[LAK with a full core hole on r2SCAN geometries] amorphous In-Ga-Zn oxide (In:Ga:Zn = 3:1:1), O atom (neighbours Zn at 1.89 Å (which has 4 O), In at 2.03 Å (5 O), In at 2.12 Å (5 O)), defect-free, quenched sample 5, 1 eV broadening, energy scale calibrated to ZnO's measured peak (remark: such values missed their lab check; a learned potential made the glass): onset of the O K-edge absorption (where the cross-section reaches 0.25 Mb) = 531.17 eV, centroid of the O K-edge absorption (over 528 to 548 eV) = 538.36 eV, peak energy of the O K-edge absorption (1st of 3 peaks) = 534.8 eV, peak energy of the O K-edge absorption (2nd of 3 peaks) = 537.3 eV, peak energy of the O K-edge absorption (3rd of 3 peaks) = 540.3 eV
[LAK with a full core hole on r2SCAN geometries] amorphous Ga-Zn oxide (Ga:Zn = 1:2), O atom (of a hydroxyl; neighbours Ga at 2.04 Å (which has 5 O), Zn at 2.08 Å (4 O); H at 0.979 Å; 0.98 Å from the defect) at interstitial H (charge +1; as a hydroxyl; nearest metals Ga at 2.4 Å, Zn at 2.5 Å, Zn at 2.6 Å, Zn at 2.8 Å and Ga at 2.9 Å), 1 eV broadening, energy scale calibrated to ZnO's measured peak (remark: such values missed their lab check; a learned potential made the glass; includes a lasting rearrangement of the glass): onset of the O K-edge absorption (where the cross-section reaches 0.25 Mb) = 533.49 eV, centroid of the O K-edge absorption (over 528 to 548 eV) = 539.15 eV, peak energy of the O K-edge absorption (1st of 2 peaks) = 535.4 eV, peak energy of the O K-edge absorption (2nd of 2 peaks) = 537.4 eV